[rVV10] rhombohedral bismuth triiodide (R-3, no. 148): single-crystal elastic constant C44 = 7.20 GPa, ν_VRH = 0.285